Computed values

r2SCAN predicts that tetragonal intermetallic Gd$_2$Os$_5$Ga$_9$ (I4/mmm, tetragonal) has a maximum magnetic moment on an individual atom of 7.05 Bohr magnetons, a μ_0M_s of 0.00 T, a Fermi-level spin polarization magnitude of 0.0 % and an energy by which FM order is favored over the best competing order of -10 meV per magnetic atom.
PBE predicts that ScNbRh2 (Fm-3m) has a mass density of 8.63 g/cm^3, an energy relative to competing phases of 135 meV per atom, a cohesive energy E$_c$ of 6.22 eV per atom and a density of states at the Fermi level of 1.18 per eV per atom.
r2SCAN predicts that tetragonal iron cobalt germanide Fe$_2$CoGe (P4/nmm, tetragonal) has a compression modulus of 176 GPa.
r2SCAN+rVV10 predicts that triclinic cesium aluminum titanium oxide CsAlTi$_2$O$_6$ (P$\bar{1}$, triclinic) has a net magnetic moment μ of 0.00 μB/atom.
r2SCAN predicts that B2 MgY has a net magnetic moment μ of 0.00 μB/atom.
vdW-DF3-opt2 predicts that tetragonal lanthanum oxyiodide (LaOI) (P4/nmm, tetragonal) has a net magnetic moment μ of 0.00 μB/atom.
r2SCAN gives monoclinic sodium silver bismuth fluoride NaAg$_2$BiF$_6$ (P2$_1$/c, monoclinic) a mass density of 6.11 g/cm^3 and a cohesive energy E$_c$ of 3.51 eV per atom.
HSE06 gives tetragonal Sr$_2$BaBN$_3$ (P4/mmm, tetragonal) a calculated minimum direct band gap of 0.90 eV.
r2SCAN+rVV10 gives rhombohedral cesium lead arsenide CsPbAs (R3m, rhombohedral) a modulus of elasticity in shear of 14 GPa and a Young modulus of 35 GPa.
PBE gives orthorhombic sodium permanganate (NaMnO$_4$) (Cmcm, orthorhombic) a volume of 16.6 Å^3/atom.
r2SCAN predicts that hexagonal Os$_3$Zr$_3$Ge$_2$B (P$\bar{6}$2m, hexagonal) has a net magnetic moment μ of 0.00 μB/atom.
HSE06, on r2SCAN's cells predicts that NaSr4N2I3 (R3m) has a pressure coefficient of the HSE06 band gap of 113.5 meV per GPa.
r2SCAN+U predicts that monoclinic ordered MnI$_{1.5}$Cl$_{0.5}$ (C2, monoclinic) has a volume of 39.8 Å^3/atom.
r2SCAN predicts that tetragonal scandium magnesium germanide ScMgGe (P4/nmm, tetragonal) has a net magnetic moment μ of 0.26 μB/atom.
PBE gives cubic barium palladium telluride BaPdTe (F$\bar{4}$3m, cubic) a net magnetic moment μ of 0.00 μB/atom.
HSE06 predicts that tetragonal cesium cadmium platinum chloride Cs$_2$CdPtCl$_6$ (I4/mmm, tetragonal) has a calculated electronic band gap of 2.66 eV.
r2SCAN+rVV10 predicts that monoclinic rubidium platinum selenide Rb$_2$PtSe$_5$ (P2$_1$/m, monoclinic) has a mass density of 5.63 g/cm^3, an energy relative to competing phases of 49 meV per atom and a cohesive energy E$_c$ of 3.38 eV per atom.
r2SCAN gives monoclinic ordered Cs$_{0.5}$Li$_{1.5}$S (C2/m, monoclinic) a calculated electronic band gap of 3.82 eV.
r2SCAN+U gives rhombohedral manganese(III) fluoride (MnF$_3$) (R$\bar{3}$, rhombohedral) a mass density of 3.47 g/cm^3 and an energy relative to competing phases of 17 meV per atom. Experimentally, MnF3 (triclinic, distorted rhombohedral, P-1) has a density of 3.66 g/cm³ (powder, X-ray diffraction).
HSE06 gives inverse spinel magnesium indium sulfide (Imma, orthorhombic) a calculated minimum direct band gap of 1.98 eV.
r2SCAN+rVV10 predicts that orthorhombic neodymium indium antimonide NdInSb$_2$ (Cmcm, orthorhombic) has an energy liberated on incorporation of N$_2$ of 0.90 eV per molecule.
r2SCAN+rVV10 gives trigonal bismuth cadmium selenide Bi$_2$Cd$_2$Se$_5$ (P$\bar{3}$m1, trigonal) a net magnetic moment μ of 0.00 μB/atom.
PBE predicts that cubic intermetallic TiCo$_2$Zn (Fm$\bar{3}$m, cubic) has a modulus of elasticity in shear of 92.7 GPa and a Young modulus of 238 GPa.
r2SCANh gives alpha-PbO2-type magnesium hydride a calculated minimum direct band gap of 5.05 eV, a mass density of 1.48 g/cm^3 and an energy relative to competing phases of -272 meV per atom. Measurements on MgH2 (tetragonal, P42/mnm) find a density of 1.45 g/cm³ (298 K).